Task: estimate the r2SCAN ΔSCF on HSE06 geometries result for a Ga atom (bonded to 4 O at 1.89 to 2.01 Å and 1 F at 1.95 Å; bonded to the added F; 1.1 Å into the amorphous In3GaZn2O8 from the interface) at an O vacancy with added 2 F (charge 0; 0.7 Å into the amorphous In3GaZn2O8 from the interface) in a stack of amorphous Al2O3 on amorphous In3GaZn2O8 (remark: atoms' shifts narrowly missed their lab check; one small model of the interface).
Answer: Ga 2p binding energy shift with respect to the same atom without the defect 0.33 eV

Task: estimate the r2SCAN+rVV10 on rescaled rev-vdW-DF2 geometries result for O absorbed interstitially just beneath the RuAl(110) surface with Al/Ru termination (weakest-bound O at 10.5 atoms/nm² (8/cell), most stable subsurface site at depth ≤ 2.15 Å, others still adsorbed) (remark: the same calculation in rev-vdW-DF2 missed its lab check on pure metals; the slab may have a lower magnetic state).
Answer: energy with respect to surface-adsorbed O 0.78 eV